Simulation summary

- La3BiSb2 in Immm: r2SCAN+rVV10 average QTAIM atomic volume of La 24.7 Å³, average QTAIM atomic volume of Bi 46.6 Å³, average QTAIM atomic volume of Sb 45.6 Å³
- PrPd3S4 in Pm-3n: r2SCAN average QTAIM atomic volume of Pr 18.2 Å³, average QTAIM atomic volume of Pd 18.6 Å³, average QTAIM atomic volume of S 20.0 Å³
- Ca3Rh2(SeO3)6 in R-3c: r2SCAN average QTAIM atomic volume of Ca 12.0 Å³, average QTAIM atomic volume of Rh 11.8 Å³, average QTAIM atomic volume of Se 15.7 Å³, average QTAIM atomic volume of O 14.0 Å³
- MnPt3Cu in Cmcm: r2SCAN average QTAIM atomic volume of Mn 9.6 Å³, average QTAIM atomic volume of Pt 17.1 Å³, average QTAIM atomic volume of Cu 10.5 Å³
- BaZnSb2 in I4/mmm: r2SCAN+rVV10 average QTAIM atomic volume of Ba 28.1 Å³, average QTAIM atomic volume of Zn 16.9 Å³, average QTAIM atomic volume of Sb 37.0 Å³
- Na2CdPtO4 in P2/m: r2SCAN average QTAIM atomic volume of Na 8.0 Å³, average QTAIM atomic volume of Cd 14.4 Å³, average QTAIM atomic volume of Pt 13.3 Å³, average QTAIM atomic volume of O 13.1 Å³
- Fe3Ru in Pmmn: r2SCAN average QTAIM atomic volume of Fe 11.2 Å³, average QTAIM atomic volume of Ru 16.4 Å³
- Rb2NaPbBr5 in Cmc21: r2SCAN+rVV10 average QTAIM atomic volume of Rb 28.6 Å³, average QTAIM atomic volume of Na 10.2 Å³, average QTAIM atomic volume of Pb 25.9 Å³, average QTAIM atomic volume of Br 43.1 Å³
- Tl2Gd3Cu5S8 in Cm: r2SCAN average QTAIM atomic volume of Tl 28.2 Å³, average QTAIM atomic volume of Gd 16.1 Å³, average QTAIM atomic volume of Cu 13.9 Å³, average QTAIM atomic volume of S 24.9 Å³
- Pd4Pt2Au in C2/m: r2SCAN average QTAIM atomic volume of Pd 14.5 Å³, average QTAIM atomic volume of Pt 16.4 Å³, average QTAIM atomic volume of Au 16.8 Å³
- YScNiCu in Amm2: r2SCAN average QTAIM atomic volume of Y 16.4 Å³, average QTAIM atomic volume of Sc 12.8 Å³, average QTAIM atomic volume of Ni 23.4 Å³, average QTAIM atomic volume of Cu 22.8 Å³
- Ca3Ag8Al in R3m: r2SCAN average QTAIM atomic volume of Ca 14.8 Å³, average QTAIM atomic volume of Ag 22.9 Å³, average QTAIM atomic volume of Al 23.7 Å³
- Ca4AuBiO in I4mm: r2SCAN+rVV10 average QTAIM atomic volume of Ca 14.7 Å³, average QTAIM atomic volume of Au 45.7 Å³, average QTAIM atomic volume of Bi 54.0 Å³, average QTAIM atomic volume of O 16.4 Å³
- MgCuAg2 in Fm-3m: r2SCAN average QTAIM atomic volume of Mg 5.7 Å³, average QTAIM atomic volume of Cu 14.7 Å³, average QTAIM atomic volume of Ag 21.6 Å³
- Li2BaBr4 in I-42d: r2SCAN+rVV10 average QTAIM atomic volume of Li 4.0 Å³, average QTAIM atomic volume of Ba 26.9 Å³, average QTAIM atomic volume of Br 42.5 Å³
- Sc2Pd6Ga in R-3m: r2SCAN average QTAIM atomic volume of Sc 11.6 Å³, average QTAIM atomic volume of Pd 19.4 Å³, average QTAIM atomic volume of Ga 11.8 Å³
- Na6CdI8 in Fm-3m: r2SCAN+rVV10 average QTAIM atomic volume of Na 10.1 Å³, average QTAIM atomic volume of Cd 19.1 Å³, average QTAIM atomic volume of I 53.5 Å³
- La2NiCu3As4 in P-4m2: r2SCAN average QTAIM atomic volume of La 21.2 Å³, average QTAIM atomic volume of Ni 14.0 Å³, average QTAIM atomic volume of Cu 13.3 Å³, average QTAIM atomic volume of As 21.0 Å³
- FeSb3(PO4)4 in Pm: r2SCAN+U average QTAIM atomic volume of Fe 9.0 Å³, average QTAIM atomic volume of Sb 17.5 Å³, average QTAIM atomic volume of P 2.8 Å³, average QTAIM atomic volume of O 15.5 Å³
- Zr4CrZn3 in P4/mmm: r2SCAN average QTAIM atomic volume of Zr 16.8 Å³, average QTAIM atomic volume of Cr 19.9 Å³, average QTAIM atomic volume of Zn 19.9 Å³
- CrPd14Ga in P4/mmm: r2SCAN average QTAIM atomic volume of Cr 10.4 Å³, average QTAIM atomic volume of Pd 15.3 Å³, average QTAIM atomic volume of Ga 11.6 Å³
- Ti3Ru4Al in Pmmm: r2SCAN average QTAIM atomic volume of Ti 9.0 Å³, average QTAIM atomic volume of Ru 20.1 Å³, average QTAIM atomic volume of Al 5.8 Å³
- NaSrTbCl6 in P-31c: r2SCAN+rVV10 average QTAIM atomic volume of Na 8.9 Å³, average QTAIM atomic volume of Sr 19.2 Å³, average QTAIM atomic volume of Tb 15.5 Å³, average QTAIM atomic volume of Cl 34.9 Å³
- Eu(TeO3)Cl in Pnma: r2SCAN average QTAIM atomic volume of Eu 15.6 Å³, average QTAIM atomic volume of Te 21.4 Å³, average QTAIM atomic volume of Cl 34.3 Å³, average QTAIM atomic volume of O 17.0 Å³